Calculations on an O atom (bonded to 2 In, 1 Ga and 1 Zn; 2.83 Å from the defect) at interstitial H (charge -1; as H on metal; nearest metals In at 1.9 Å, In at 1.9 Å, Ga at 2.8 Å, Ga at 2.8 Å and Zn at 3.2 Å) in amorphous InGaZnO₄ with r2SCAN (remark: not checked against measurements; a learned potential made the glass; usually not the lowest form at this charge; includes a lasting rearrangement of the glass; without the cell's charged background, about 0.2 eV higher per unit of positive charge; with the core hole its sign may differ) yield an O 1s BE shift (initial state only) vs. mean O BE of the defect-free film of -0.14 eV and an initial-state O 1s core-level binding energy shift relative to the same atom in the defect-free structure of 0.20 eV.